Computed values

slab model of the orthorhombic Pca21 Hf0.5Zr0.5O2 (100) surface (free-standing, 6 cation layers), polarization along c, layer-ordered Hf/Zr, 1×2 surface cell, clean faces, 2 Nd on Hf sites and 1 O vacancy per 51 Å², dopants in the surface cation layer on the side whose vacuum level was lower in the undoped film | r2SCAN on r2SCAN+rVV10 geometries (remark: the same calculation in r2SCAN+rVV10 missed its lab check; the doped film is only metastable; the doped film is only metastable with the dopants in the middle) | E_seg relative to the middle of the film (negative means favorable): -0.914 eV per Nd
a free-standing (-111) film of 6 cation layers cut from monoclinic (P21/c) HfO2, bare, doped with 2 Nd for Hf and 1 O vacancy per 44 Å² cell, dopants in the second cation layer | PBEsol on r2SCAN+rVV10 geometries (remark: the same calculation in r2SCAN+rVV10 missed its lab check; includes a move of the O vacancy to the surface) | E_seg relative to the middle of the film (negative means favorable): -0.439 eV per Nd